DFT results

Me3Al on the unpassivated Cu(100) surface, coverage 0.99 per nm², intact | rev-vdW-DF2 | shortest bond from adsorbate Al to surface Cu: 2.54 angstrom